First-principles data

r²SCAN run on CrFe2Pd2 (Fmmm) (remark: doubtful: the cell and its end members may not have kept one structure) finished: energy of mixing from Cr3Pd2 and Fe3Pd2 in the I4/mmm structure = 44.42 meV/atom